DFT results

r2SCAN gives Cs4Te3SeS2 [P-1] a r2SCAN electronic dielectric constant of 5.91. Boltzmann equation in PET-MAD, on a structure that the potential relaxed and DFT didn't gives Sr₉Pb₃Cu₆Sn₆Sb₂Se₃₂ [#146] (temperature: 300) a ratio of coherences' conductivity κC to total lattice thermal conductivity at 300 K (Boltzmann equation, machine-learned force field) of 67.83 %, a four-phonon scattering rate normalized to the total rate for heat-carrying phonons at 300 K (BTE with MLP force constants) of 12.1 %, a MLIP-BTE mean free path Λ50 at 50% thermal conductivity accumulation at 300 K of 17.1 nm, a κ_lat (a axis, 300 K, MLIP-BTE) of 0.33 W/mK, a κL along b at 300 K (BTE, MLIP) of 0.33 W/mK and a c-axis lattice thermal conductivity at 300 K from the Boltzmann transport equation with a machine-learned potential of 0.34 W/mK. HSE06+D3 predicts that TeSeO₄ [#55] has a net magnetic moment μ of 0.00 Bohr magnetons per atom. phonons at Γ and the response to a field (r2SCAN) gives AgCuSiTe₃ [#9] (temperature: 300, bands: hse06, carriers: holes, doping: 19) a relative permittivity εr (static, AMSET input) of 14.7 and an effective polar optical phonon energy ħω_po of 21 meV. r2SCAN predicts that Al₅Pb₂Te₂ [#83] has a width of the spectral range with hyperbolic behavior of 0.00 eV, a C*ab of 4, a perceptual lightness L* of 87, a red–green coordinate a* of 0.00, a colour coordinate b* of -4 and a smallest eigenvalue of the plasma frequency tensor of 2.86 eV. AMSET without the carriers' screening of phonons (r2SCAN's bands fitted to HSE06's, with spin-orbit coupling) gives AgAuSiSe₃ [#9] (temperature: 600, bands: hse06, carriers: electrons, doping: 19) a Seebeck coefficient calculated with AMSET at 600 K and an electron concentration of 10¹⁹ cm⁻³ of -390 μV/K, a (S²σ)_max (n-type, T = 600 K, AMSET) of 12.1 μW/(cm K²), a (S²σ)_max along the best-performing axis (n-type, T = 600 K, AMSET) of 19.2 μW/(cm K²), a thermoelectric power factor (PF) anisotropy ratio, best/worst axis, with electron doping optimised for the best axis (AMSET, T = 600 K) of 2.4 and a ZT at optimal n-type doping (T = 600 K, assumed κL) of 0.53. r2SCAN+rVV10 gives Ge3Te2Se6 [Cccm] a crystal density of 4.63 g/cc, an energy relative to competing phases of 71 meV atom⁻¹, a cohesive energy (E_coh) of 3.21 eV/atom and a density of states at the Fermi level of 0.07 per eV per atom. r2SCAN gives CaTi2O5 [Pbam] (gap: own, wavelength: 589, thickness: 500) a calculated absorption onset offset E_onset − Eg of 0.10 eV, a calculated Kane energy at the minimum direct band gap of 0.00 eV, a real refractive index (589 nm) of 2.22 and a birefringence value (Δn) at λ = 589 nm of 0.199. r2SCAN+rVV10 predicts that Zn₂PI [#122] has a calculated Eg^dir of 2.40 eV. strained cells' stresses (r2SCAN+rVV10) predicts that BaCdSnP₂ [#166] (temperature: 600, bands: hse06, carriers: holes, doping: 19) has a longitudinal modulus M passed to AMSET of 98 GPa. r2SCAN gives Na₂BiAsS₄ [#1] a r2SCAN electronic dielectric constant of 7.37. Boltzmann equation in PET-MAD, on a structure that the potential relaxed and DFT didn't predicts that CsRbLa2Si2O8 [P21] (temperature: 300) has a κ_lat (a axis, 300 K, MLIP-BTE) of 1.36 W/mK and a κL along b at 300 K (BTE, MLIP) of 1.25 W/mK. r2SCAN+U predicts that Li₂MnSi₂O₆ [#43] has a formation energy per atom of -2.75 eV/atom. r2SCAN, from the optical spectrum gives SrCa₄Ir [#87] an intraband plasma energy ħω_p of 2.94 eV. HSE06 with independent particles, at long wavelengths gives Be₂Ge₅N₈ [#11] (wavelength: 589) an independent-particle refractive index n(λ → ∞) from the HSE06 band structure of 2.12 and a Δn(ω→0) (IPA on HSE06 bands) of 0.050. r2SCAN gives LaNdRhIrO6 [Cm] a K0 of 204 GPa. r2SCAN gives RbCo₂As₂ [#139] a volume of 20.2 Å3/atom. r2SCAN predicts that the (102) surface of BaAl2Si2O8 [P21/c] has a γ_surf of 0.95 J m⁻². r2SCAN gives La3PS2 [Immm] a net magnetic moment μ of 0.00 Bohr magnetons per atom. r2SCAN predicts that RbAu [Fm-3m] has a calculated Eg^dir of 2.49 eV. r2SCAN+U predicts that CdMnAlF₇ [#11] (temperature: 300) has a Γ_4ph/Γ_total of heat-carrying phonons at 300 K (r2SCAN+U, BTE) of 17.6 % and a r2SCAN+U BTE phonon MFP at 50% thermal conductivity accumulation at 300 K of 5.1 nm. PBEsol predicts that LaScPd₂SnTe [#115] has a volume of 23.5 Å3/atom. r2SCAN+U predicts that Y₃Cu₈MgO₁₆ [#1] has a K0 of 160 GPa. ensemble Monte Carlo (on r2SCAN's valleys corrected by HSE06) predicts that Ge₃SiO₈ [#81] (bands: hse06, direction: fastest, kelvin: 300, field: 300, length: 50) has a peak electron drift velocity of 1.76 10⁷ cm/s, an electric field to reach 90% of the maximum electron drift velocity of 670 kV/cm, an electron drift velocity at 300 kV/cm of 1.15 10⁷ cm/s, an average energy per electron in an electric field of 300 kV/cm of 0.077 eV, a mean electron velocity over the first 50 nm of travel (E = 300 kV/cm) of 1.13 10⁷ cm/s and an electron drift mobility in the field direction from Monte Carlo simulation of 88 cm²/Vs.